* CsAg7Bi8F32 (space group Immm), (021) surface: r2SCAN ionization potential (IP) 6.19 eV
* LiCoC4O4 (space group No. 215), (100) surface, spin polarization neglected: r2SCAN ionization potential (IP) 6.02 eV
* cubic perovskite RbPaO3, (100) surface: r²SCAN+rVV10 ionization potential (IP) 4.18 eV
* CsBiO2 (space group No. 15), (010) surface: r²SCAN+rVV10 ionization potential (IP) 3.77 eV
* Mg3Os2O8 (space group No. 12), (31-1) surface: r2SCAN ionization potential (IP) 5.45 eV
* 4H-InAs (space group No. 186), (11-20) surface: r²SCAN+rVV10 ionization potential (IP) 5.24 eV; vs measured: InAs (F-43m): ionisation energy 5.3 eV (photoemission threshold)
* Sn2GeO6 (space group No. 136), (110) surface: r²SCAN+rVV10 ionization potential (IP) 7.81 eV
* FeNbO4 (space group Cc), (010) surface: r2SCAN ionization potential (IP) 7.17 eV
* Gd3GeO5N (space group No. 36), (110) surface: r2SCAN ionization potential (IP) 4.66 eV
* LiTiSiO4 (space group Pnma), (010) surface: r2SCAN ionization potential (IP) 3.65 eV
* Cu2B2O5 (space group No. 2), (10-2) surface: r²SCAN+U+rVV10 ionization potential (IP) 6.45 eV
* MgMoN2 (space group P63/mmc), (10-10) surface: r²SCAN+rVV10 ionization potential (IP) 3.43 eV
* Ti2O3F2 (space group No. 65), (001) surface: r2SCAN ionization potential (IP) 9.01 eV
* MgAl2S4 (space group No. 166), (0001) surface: r²SCAN+rVV10 ionization potential (IP) 5.60 eV
* AgZnGaTe3 (space group Cm), (010) surface: r²SCAN+rVV10 ionization potential (IP) 5.32 eV
* SrHfSiO5 (space group No. 15), (100) surface: r²SCAN+rVV10 ionization potential (IP) 6.35 eV
* Hg4Ge23 (space group No. 223), (110) surface: r2SCAN ionization potential (IP) 4.97 eV
* AgHg2BS4 (space group No. 121), (001) surface: r2SCAN ionization potential (IP) 5.20 eV
* Zn2PH2F3 (space group No. 59), (001) surface: r2SCAN ionization potential (IP) 6.21 eV
* BaCaMg4N4 (space group No. 164), (0001) surface: r2SCAN ionization potential (IP) 1.54 eV
* Sr2BiTaO6 (space group No. 14), (10-1) surface: r2SCAN ionization potential (IP) 4.24 eV
* CsIn8As7Te2 (space group P-4m2), (001) surface: r2SCAN ionization potential (IP) 1.82 eV
* AgZn2AlTe4 (space group Pmn21), (110) surface: r2SCAN ionization potential (IP) 5.52 eV
* Cu2Al2Te3Se (space group No. 31), (010) surface: r²SCAN+rVV10 ionization potential (IP) 4.71 eV
* BiAl(AsO3)(BO3) (space group No. 4), (001) surface: r2SCAN ionization potential (IP) 5.89 eV
* Na2TiO3 (space group No. 9), (010) surface: r2SCAN ionization potential (IP) 4.64 eV
* Gd3NTe3 (space group No. 14), (11-1) surface: r²SCAN+rVV10 ionization potential (IP) 5.09 eV
* chalcopyrite GaAlN2, (102) surface: r2SCAN ionization potential (IP) 5.86 eV
* zinkosite (ZnSO4), (011) surface: r2SCAN ionization potential (IP) 8.16 eV
* PtGaSe (space group No. 14), (100) surface: r2SCAN ionization potential (IP) 5.52 eV
* CdZn4O5 (space group No. 33), (100) surface: r2SCAN ionization potential (IP) 5.73 eV
* Ba3Y2MoO9 (space group Immm), (010) surface: r2SCAN ionization potential (IP) 3.51 eV